Within HSE06, a W_Ta center (site 2 of 2) in monoclinic TaNb3P4 [Cm] (1 of 4 replaced) is found to have an energy of substitution of 1.31 eV.

A Li_Zn center in a sheet of ZnIn2Se4 (1 of 4 replaced) was studied in PET-OMat-S (machine-learned potential), where its energy of substitution equals 0.29 eV.

In substituting for Hf (15-fold site) in Hf5Si3 [P63/mcm] (1 in 20) was studied in PET-OMat-S (machine-learned potential), where its energy of substitution equals 1.88 eV.

Within r²SCAN+rVV10, Co substituting for Rh in Mg2RhAl3 [R-3m] (1 in 4) is found to have an energy of substitution of 1.75 eV.

Within HSE06, a Hf_Ta center in A15 Ta3Au [Pm-3n] (1 of 24 replaced) (remark: doubtful: it includes the strain energy of another functional's geometry) is found to have an energy of substitution of -0.31 eV.

Ge substituting for Sn in K2PbSn2Se4 [C2/m] (1 in 12) was studied in r2SCAN, where its energy of substitution equals 0.39 eV.

Within HSE06, a K_Sr center in rhombohedral BaSrPtZn [R3m] (1 of 7 replaced) is found to have an energy of substitution of 0.83 eV.

A Bi_Te center in tetragonal MgY2Te4 [I4_1/amd] (1 of 16 replaced) was studied in AM05 (remark: doubtful: it includes the strain energy of another functional's geometry), where its energy of substitution equals 2.32 eV.

An As_Ge center in FeB-type ZrGe (1 of 16 replaced) was studied in PBEsol, where its energy of substitution equals -0.05 eV.

A Hg_Na center in tetragonal KNa2VO4 [I-42m] (1 of 8 replaced) was studied in HSE06, where its energy of substitution equals 3.80 eV.

An In_Al center in G-phase MnAl12 (1 of 24 replaced) was studied in HSE06, where its energy of substitution equals 0.74 eV.

A W_Ti center in G-phase Ti6Co7Al16 (1 of 6 replaced) was studied in PBEsol, where its energy of substitution equals 0.67 eV.

Within HSE06, a N_O center in tetragonal BaCuO2 [P4/mmm] (1 of 16 replaced) is found to have an energy of substitution of 4.97 eV.

Within r2SCAN, an Y_La center in orthorhombic LaCuHf2N4 [Cmcm] (1 of 6 replaced) is found to have an energy of substitution of 0.00 eV.

Within PET-OMat-S (machine-learned potential), a Nb_Hf center in tetragonal HfZr2Ru3 [P4/mmm] (1 of 4 replaced) is found to have an energy of substitution of 1.27 eV.

I substituting for Se (next to 3 Cu and 1 Ti) in TiCu6GeSe8 [I-4m2] (1 in 16) was studied in r²SCAN+SOC (remark: doubtful: it includes the strain energy of another functional's geometry), where its energy of substitution equals -0.02 eV.